DFT results

formula; symmetry; system; theory; remark; ionization potential [eV]; measured
HfO2; P42/nmc; (100) surface, 14.1 Å film; DFT (r2SCAN); -; 6.02; -
Ta₂O₅ (tantalum pentoxide); Cmmm; (0 1 0) facet, 6.6 Å thin film; HSE06@PBE; -; 6.85; -
PtS2; P-3m1; sheet, 1 layer; DFT-LDA; -; 6.26; -
rutile germanium dioxide; -; (1 1 0) facet, 6.3 Å thin film; DFT (r2SCAN); -; 8.48; -
Al₂SeS; -; neutral sulfur-site vacancy (V_S) in a sheet, supercell of 36 atoms; DFT (PBEsol); -; 5.63; -
In₃GaTe₄; I4̄2m; (1 0 0) facet, 12.4 Å thin film; DFT (PBEsol); -; 4.71; -
WMoS₄; Pmmn; freestanding sheet, number of layers: 1; HSEsol; -; 6.27; -
In₂SeS; -; freestanding sheet; DFT (r2SCAN); doubtful; 6.51; -
InSbSe₃; -; freestanding sheet; vdW-DF-cx; doubtful; 5.87; -
Cs₂GeF₆ (cesium hexafluorogermanate); Fm3̄m; (1 1 0) facet, 13.0 Å thin film; DFT (PBEsol); -; 8.06; -
YAlO₃ (yttrium orthoaluminate); -; thin film exposing the (112̄0) face, ~8 Å thick, indexed on the ordered crystal's axes; DFT (r2SCAN); -; 6.75; -
zinc-blende CdS; F-43m; (110) surface, 16.8 Å film; rSCAN; -; 6.33; CdS (phase not stated): ionisation energy 6.7 eV (single crystal, (110) face, 1x1 surface)
LaYO₃ (lanthanum yttrium oxide); P3m1; (112̄0) facet, 7.6 Å thin film; DFT (PBEsol); -; 4.25; -
CaZn3O4; Amm2; (010) surface, 11.8 Å film; rSCAN; -; 5.53; -
GeSSe; -; sheet; DFT (PBE); doubtful; 6.05; -
BAs; P63/mmc; sheet, 2 layers; optB88-vdW; -; 5.16; -